First-principles data

Compound & System & Functional & Remark & Result \\
\hline
Be-doped SiGe (F-43m, 7.3×10²⁰ cm⁻³, 3.12% of Ge sites substituted) & long-range-ordered alloy, regularly spaced neutral dopants, constrained to the pristine r2SCAN cell, no SO coupling & HSE06 on r2SCAN geometries & not checked against measurements & free holes per dopant 2; computed energy gap of the pure host crystal 1.091 eV \\
C-doped BAs (F-43m, 5.7×10²⁰ cm⁻³, 1.56% of As sites substituted) & regularly spaced neutral dopants, constrained to the pristine r2SCAN cell, no SO coupling & TASK on r2SCAN geometries & not checked against measurements & free holes per dopant 1 \\
AlP (F-43m) with Mg on 1.56% of the Al sites (3.8×10²⁰ cm⁻³) & periodic array of neutral dopants, at the undoped r2SCAN lattice, no spin-orbit coupling & TASK on r2SCAN geometries & not checked against measurements; one dopant per cell can't show mixed charge states & free holes per dopant 1 \\
2H-phase WSe$_2$ (P63/mmc) with 2.08% P-for-Se substitution (dopant concentration 6.7×10²⁰ cm⁻³) & non-SOC calculation, bulk layered phase, ordered array of charge-neutral dopants, undoped lattice constants from r2SCAN+rVV10 & r2SCAN on r2SCAN+rVV10 geometries & not checked against measurements & free holes per dopant 1 \\
Cd-doped AlSb (F-43m, 5.4×10²⁰ cm⁻³, 3.12% of Al sites substituted) & regular array of uncharged dopant atoms, r2SCAN+rVV10-optimized cell of the undoped host, spin-orbit effects omitted & DFT (r2SCAN) & not checked against measurements & free holes per dopant 1 \\
Mg-doped GaP (F-43m, 7.7×10²⁰ cm⁻³, 3.12% of Ga sites substituted) & regularly spaced neutral dopants, constrained to the pristine r2SCAN cell, no SO coupling & LAK on r2SCAN geometries & not checked against measurements & free holes per dopant 1 \\
Zn-doped SiGe (F-43m, 7.3×10²⁰ cm⁻³, 3.12% of Ge sites substituted) & long-range-ordered alloy, regularly spaced neutral dopants, constrained to the pristine r2SCAN cell, no SO coupling & TASK on r2SCAN geometries & not checked against measurements & free holes per dopant 2 \\
Ge-doped GaSb (F-43m, 5.5×10²⁰ cm⁻³, 3.12% of Sb sites substituted) & regular array of uncharged dopant atoms, r2SCAN+rVV10-optimized cell of the undoped host, spin-orbit effects omitted & TASK on r2SCAN geometries & not checked against measurements & free holes per dopant 1 \\
P-4m2 InAlP$_2$ with 6.8×10²⁰ Cd atoms/cm³ occupying 6.25% of the In positions & long-range-ordered alloy, regularly spaced neutral dopants, constrained to the pristine r2SCAN cell, no SO coupling & DFT (r2SCAN) & not checked against measurements & free holes per dopant 1 \\